DFT results

HSE06-D3(BJ) on r²SCAN+rVV10 geometries gives one Se atom on free-standing graphene with a divacancy rebuilt as three pentagons and three heptagons (remark: barely checked against measurements) a binding energy (at its deepest site, against the free atom, positive if bound) of 1.33 eV.

HISS gives the F_O defect in a-In-Zn-O (In/Zn = 1/5) (remark: a learned potential made the glass; not checked against measurements; some of its traps are shallow in r2SCAN, and may ionise in a larger cell) a standard deviation over sites of the transition level (+1/-1) of 0.38 eV.

r²SCAN with a full core hole predicts that an O atom (neighbours Ga at 1.87 Å (which has 4 O), In at 2.25 Å (5 O), In at 2.25 Å (5 O), In at 2.41 Å (6 O)) in amorphous phase of In-Ga-Zn-O with 2:3:1 cation stoichiometry (defect-free, melt-quenched sample 5, broadened by 1 eV, energy scale aligned to the experimental peak of ZnO) (remark: such values missed their lab check; a learned potential made the glass) has an onset of the O K-edge absorption (where the cross-section reaches 0.25 Mb) of 531.78 eV, a centroid of the O K-edge absorption (over 528 to 548 eV) of 538.42 eV, a peak energy of the O K-edge absorption (1st of 4 peaks) of 533.1 eV, a peak energy of the O K-edge absorption (2nd of 4 peaks) of 536.1 eV, a peak energy of the O K-edge absorption (3rd of 4 peaks) of 540.7 eV and a peak energy of the O K-edge absorption (4th of 4 peaks) of 544.0 eV.

RPBE on r²SCAN+rVV10 geometries predicts that a shorted Hf₀.₅Zr₀.₅O₂ FeCAP (Pca21 phase, (001) orientation) with RuAl(110) on both sides (8 cation layers, ordered alloy, CsCl-structure RuAl lattice-matched to the film, abrupt monodomain, P measured from cubic fluorite, top interface with an extra 1/2 H per outermost cation, polarization directed away from the top interface) (remark: not checked against measurements) has a shift of the top interface's electron barrier from the stoichiometric interface's of -0.14 eV.

PBEsol predicts that a Co monomer at a close-packed step on Mo(110) (remark: functionals disagree on its spin) has an energy at the step's foot relative to the terrace of -0.469 eV.

r²SCAN gives interstitial hydrogen in amorphous indium magnesium oxide (In:Mg = 5:1) (145-atom supercell, sample 1) (remark: a learned potential made the glass; not checked against measurements; the RPA puts such levels lower in energy) a transition level below conduction band (+1/-1, between each charge's most stable site, counting only the hydride at -1) of -1.33 eV.

LDA gives HfO₂:Gd (Pca2₁, 12.5% cation-site substitution, 3.12% of O sites vacant for charge balance) (+2% biaxial strain relative to the polar phase's (111) plane, lowest-energy orientation for this phase, one Hf₂₈Gd₄O₆₂ SQS cell) (remark: not checked against measurements) an energy relative to the polar Pca21 film of 0.0 meV per formula unit.

r²SCAN+rVV10 gives the band of the Hf-O stretch of OH bonded to Hf (mixed with the motion of the slab's own bonds; the highest in wavenumber of 3 such; one mode per cell) at the reacting site before the step Hf-O-H* + InMe3 → Hf-O-InMe2* + CH4 (earlier: HfCl4 binds at O-H and loses Cl as HCl, then H2O replaces the grafted group's Cl with OH, releasing HCl (three times)) on α-cristobalite SiO₂(101) with a single-silanol density of 4.9 nm⁻² (simulation cell of 1.6 nm²) (remark: not checked against measurements; less sure, as it couples to atoms that were held) an infrared intensity (per cell, field normal to the surface) of 98 km/mol.

HSE06 ΔSCF on r²SCAN geometries gives a Ga atom (neighbours O at 1.81, 1.85, 1.86 and 1.87 Å; nearest metal In at 3.11 Å) in amorphous phase of In-Ga-Zn-O with 10:1:1 cation stoichiometry (quenched structure 5, no defects) (remark: not checked against measurements; a learned potential made the glass) a core-level Ga 2p binding-energy shift (relative to its element's mean in the defect-free film) of 0.07 eV.

r²SCAN+rVV10 gives the band of the C-C stretch of CH3 bonded to C (mixed with the N-C stretch of CH2 bonded to C and N; the 3rd highest in wavenumber of 3 such; 2 modes per cell) at the reacting site after the step Hf(NEtMe)4 → Hf(NEtMe)3* + NEtMe* on Si(100)-p(2×2) (clean, buckled dimers) (simulation cell of 1.2 nm²) (remark: not checked against measurements; the product may have lower forms) an infrared intensity (per cell, field normal to the surface) of 17 km/mol.

r²SCAN+rVV10 gives the band of the symmetric N-H stretch of hydrogen-bonded NH2 bonded to Si (6 modes per cell) at the reacting site before the step N-H* + HfCl4 → N-HfCl3* + HCl on (101̄0)-oriented β-Si₃N₄ with 4.5 NH₂ and 4.5 NH surface species per nm² (simulation cell of 1.3 nm²) a mean length of the stretching bonds of 1.017 Å, a Cartesian force constant between the bond's two atoms (along the bond) of 39.5 eV/Å² and a hydrogen-bond length from H to N of 2.13 Å.

LAK on r²SCAN geometries gives a Ga atom (bonded to 4 O; 3.69 Å from the defect) at an O vacancy with one H 2.2 Å away (charge -1; as H on metal; the missing O was bonded to 2 Ga and 1 Zn; the metals nearest to the vacant site are Ga at 1.6 Å, Ga at 1.6 Å, Zn at 2.1 Å, Ga at 3.2 Å and Zn at 3.4 Å) in a-InGaZnO₄ (cooling rate 3 K/ps) (remark: such values missed their lab check; a learned potential made the glass; metals trap two of the electrons, and in HSE06 such forms are almost never as stable as charge +1) a quadrupole coupling C_Q of ⁷¹Ga of -20.4 MHz.

PBE0-D3(BJ)/SMD//B3LYP-D4 predicts that HF(aq) with H₃O⁺(aq) cleaving the Si-Si bond of Si(OH)₂-Si on an edge of a ten-atom silicon cluster capped with H modelling a (100) surface (associative route in 1 M pre-associated etchant with 3 extra explicit solvent waters) (remark: this method missed its lab check; a lower path may exist) has a Gibbs energy barrier at 25 °C (largest rise from the reactants or any minimum reached first) of 87.5 kJ/mol and a log10 of the Eyring rate per bond in s⁻¹ (25 °C, 1 mol/L of preassociated etchant) of -2.5.

HSE06 on r²SCAN geometries predicts that a Ga atom (bonded to 5 O; 3.34 Å from the defect) at an O vacancy holding one H (charge +1; as H on metal; the missing O was bonded to 2 In, 1 Ga and 1 Zn; nearest metals Zn at 2.0 Å, In at 2.2 Å, In at 2.3 Å, Ga at 2.5 Å and In at 3.3 Å) in amorphous phase of In-Ga-Zn-O with 1:2:1 cation stoichiometry (remark: such values missed their lab check; a learned potential made the glass) has a quadrupole coupling C_Q of ⁷¹Ga of 13.7 MHz.

PBE0-D4//rev-vdW-DF2 predicts that the sublimation Ga2(C5H9O2)2(C4H9)4(s) → Ga2(C5H9O2)2(C4H9)4(g) (C5H9O2 has SMILES [O-]CC1CCCO1, C4H9 has SMILES [CH2-]C(C)C) (molecular crystal, space group P-1, 1 formula unit per primitive cell, hypothetical packing copied from the Al analogue) (remark: the same calculation in rev-vdW-DF2 missed its lab check on differences between like compounds) has a static sublimation energy (no vibrations) of 143.2 kJ/mol, a sublimation enthalpy at 298 K of 140.6 kJ/mol and a D4 dispersion part of the static sublimation energy of 163.3 kJ/mol.

HSE06 on r²SCAN geometries predicts that an In atom (bonded to 5 O; 3.58 Å from the defect) at an O vacancy with one H 3.1 Å away (charge -1; as H on metal; the missing O was bonded to 3 In; the metals nearest to the vacant site are In at 1.5 Å, In at 2.1 Å, In at 2.4 Å, Zn at 2.4 Å and In at 3.6 Å) in In-Zn-O in the amorphous phase (In:Zn at. ratio 2:1) (remark: such values missed their lab check, which had only other elements; a learned potential made the glass; it may ionize in a larger cell; metals trap two of the electrons, and in HSE06 such forms are almost never as stable as charge +1; includes a lasting rearrangement of the glass) has a quadrupole coupling C_Q of ¹¹⁵In of 336 MHz.

r²SCAN gives silicon on the gallium site near the interface of Si₃N₄ on polar-face GaN (3.3 Å into the GaN from its (0001) gallium-face interface with Si₃N₄ (interface 1)) (remark: one site in one model; one charge is only metastable; the same calculation in HSE06 missed its lab check) a transition level above valence band of GaN (+1/0) of 2.76 eV and a transition level above valence band of GaN (0/-1) of 2.88 eV.

HSE06 on r²SCAN geometries predicts that orthorhombic Pmc2₁ MgZnO₂ with Ce at 2.6×10²¹ cm⁻³ on 12.5% of Zn sites (ordered alloy phase, periodic dopants in the neutral charge state, undoped r2SCAN lattice vectors, spin-orbit effects omitted) (remark: not checked against measurements) has a dopant scattering potential for electrons (rms matrix element times cell volume, between states 0.96 Å⁻¹ apart and 1.88 eV from the band edge) of 17 eV Å³.

HSE06 predicts that a substitutional tin impurity at the gallium site neighboring an oxygen interstitial (Sn_Ga–Oᵢ) in β-Ga₂O₃ (C2/m) (charge 0, spin 1/2, on the Ga site with 6 O at a mean 2.00 Å, about C1 symmetry, nucleus: Ga with 6 O at 1.86 to 2.20 Å, 3.37 Å from the atom with the most spin) (remark: this charge is never the stable one; the isotropic part lacks core polarization) has a principal ⁶⁹Ga hyperfine value (smallest in size) of -26.2 MHz, a principal ⁶⁹Ga hyperfine value (middle in size) of -28.0 MHz and a principal ⁶⁹Ga hyperfine value (largest in size) of -28.3 MHz.

optB88-vdW//rev-vdW-DF2 gives the bond scission of adsorbed POF₃ that gives PF₂O* and F* on rhodium (100) (remark: the same calculation in rev-vdW-DF2 missed its lab check) an activation barrier from the adsorbed reactant of 0.19 eV and an energy of the transition state relative to the gas-phase reactant of -0.65 eV.

r²SCAN ΔSCF gives an O atom (of a hydroxyl; neighbours In at 2.15 Å (which has 5 O), In at 2.20 Å (6 O), In at 2.25 Å (6 O); H at 0.986 Å; 0.99 Å from the defect) at interstitial H (charge +1; as a hydroxyl; nearest metals In at 2.5 Å, In at 2.7 Å, Ga at 2.7 Å, In at 2.7 Å and In at 2.9 Å) in In-Ga-O in the amorphous phase (In:Ga at. ratio 2:1) (remark: a learned potential made the glass; without the cell's charged background, about 0.2 eV higher per unit of positive charge) a core-level O 1s binding-energy shift (relative to its element's mean in the defect-free film) of 1.87 eV.

r²SCAN gives an O atom (bonded to 2 Ga and 1 Zn; 2.53 Å from the defect) at an O vacancy (charge +2; the missing O was bonded to 3 Ga; nearest metals Ga at 2.7 Å, Ga at 2.7 Å, Ga at 3.3 Å, Zn at 3.3 Å and Ga at 3.3 Å) in amorphous Ga-Zn oxide (Ga:Zn = 2:1) (remark: such values missed their lab check; a learned potential made the glass) a quadrupole coupling C_Q of ¹⁷O of 3.98 MHz and a field-gradient asymmetry η of 0.86.

r²SCAN+rVV10 with HSE06 band edges predicts that a substitutional rhenium impurity at the indium site (Re_In) in InSb (at the chemical-potential limit giving the lowest formation energy, Δμ(Re) = 0 eV, Δμ(In) = -0.41 eV (elemental references)) (remark: an unsure finite-size correction; not checked against measurements) has a formation energy with Fermi level at valence band top (charge +1) of 3.06 eV, a formation energy with Fermi level at valence band top (charge 0) of 3.20 eV, a formation energy with Fermi level at valence band top (charge -1) of 4.03 eV and a formation energy with Fermi level in mid gap of 3.20 eV.

TASK on r²SCAN geometries gives GaN:Y (P63mc, [Y] = 1.2×10²¹ cm⁻³, 2.78% of Ga sites) (neutral dopants on a regular lattice, r2SCAN cell of the dopant-free crystal, SOC off) (remark: not checked against measurements) a number of free carriers per dopant in the host's bands of 0.00.

r²SCAN+rVV10 + transition-state theory with a kT/h prefactor predicts that V_O close to an interface of Si(001)/SiO₂/Al-doped HfO₂ (0.8 Å into the amorphous SiO2 from interface 2, the first interface of SiO2 with HfO2, total charge 0, reaction: Si-Si + H2O → Si-OH + H-Si) (remark: one path at one site in one model; an end point may not be fully relaxed; not checked against measurements) has a log10 of the zero-point-corrected forward rate per second (at 125 °C) of -5.1, a log10 of the zero-point-corrected forward rate per second (at 400 °C) of 2.5, a log10 of the zero-point-corrected reverse rate per second (at 125 °C) of -22.5 and a log10 of the zero-point-corrected reverse rate per second (at 400 °C) of -7.8.

ωB97X-D3(BJ) predicts that the reactant complex of the gas-phase abstraction Ti(N(CH3)2)2Cl2 + H → Ti(CH3NCH2)(N(CH3)2)Cl2 + H2 (spin-1/2 state) has an entropy at 298 K and 1 bar relative to the separated reactants of -64.3 J/(mol K), a total Hirshfeld charge on the first reactant's atoms of -0.01 e and a net spin population on the first reactant's atoms of 0.03.

r²SCAN gives a substitutional nitrogen impurity at the phosphorus site neighboring a phosphorus antisite on the indium site (N_P–P_In) in InP (charge 0, C3v symmetry, local vibrational mode: the 2nd highest of 7 found about its light atoms, 2-fold degenerate) (remark: further local modes may be missing) a harmonic wavenumber of 378 cm-1 and a harmonic wavenumber (64-site cell, one k-point) of 374 cm-1.

ωB97M-V//r²SCAN+rVV10 predicts that the reaction La* + N2H4(g) → La(N2H4)* at a top La atom (originally bonded to 8 Cl) on LaCl3(10-10) (1.96 nm² cell) (remark: not checked against measurements) has a reaction energy of the ligand's uptake of -1.26 eV.

r²SCAN+rVV10//rev-vdW-DF2 predicts that the fragmentation of surface-bound Al(CH₃)₃ into Al(CH₃)₂ and CH₃ adsorbates on Al-terminated Al₃Ti(110) after preadsorption of 6.4 × 10¹⁴ I atoms/cm² (A = 1.4 nm²) (remark: the same calculation in rev-vdW-DF2 missed its lab check on clean surfaces' barriers; the layer has a lower arrangement that the search missed; the layer rearranges into a higher form than its reference, and a lower one may exist) has an activation barrier from the adsorbed reactant of 1.10 eV and an energy of the transition state relative to the gas-phase reactant of 0.53 eV.

r²SCAN+rVV10 gives the band of the Hf-O stretch of O bonded to two Al and Hf (mixed with the Al-O stretch of O bonded to two Al and Hf; one mode per cell) at the reacting site after the step O-H* + HfCl4 → O-HfCl3* + HCl on hydroxylated α-Al₂O₃(0001) surface with 15.3 bridging OH groups per nm² (simulation cell of 1.4 nm²) (remark: such values missed their lab check in r2SCAN+rVV10; the product may have lower forms) a harmonic wavenumber of 763 cm-1 and a harmonic wavenumber with D in place of H of 759 cm-1.

HSE06 on r²SCAN geometries predicts that an O atom (bonded to 1 In and 2 Zn; 3.78 Å from the defect) at an O vacancy holding one H (charge -1; as H on metal; the missing O was bonded to 1 In, 1 Ga and 1 Zn; nearest metals Ga at 1.8 Å, Zn at 1.9 Å, Zn at 2.5 Å, In at 2.7 Å and Ga at 3.6 Å) in amorphous phase of In-Ga-Zn-O with 2:1:2 cation stoichiometry (remark: such values missed their lab check; a learned potential made the glass; it may ionize in a larger cell; metals trap two of the electrons, and in HSE06 such forms are almost never as stable as charge +1) has a quadrupole coupling C_Q of ¹⁷O of 5.66 MHz.

r²SCAN gives a freestanding 0.5 nm (0001) film of trigonal Cu₂Al₃ (P3̄m1) (5 atomic layers thick, terminated on each side by Al 0.95 Å above the next Cu plane before relaxation, current in the [11̄00] direction at 300 K) (remark: not checked against measurements) a ballistic conductance per width (Fermi level shifted by -0.2 eV) of 7.59 G₀/nm, a ballistic conductance per width (Fermi level shifted by -0.1 eV) of 7.61 G₀/nm, a ballistic conductance per width (Fermi level shifted by +0.1 eV) of 6.63 G₀/nm and a ballistic conductance per width (Fermi level shifted by +0.2 eV) of 5.86 G₀/nm.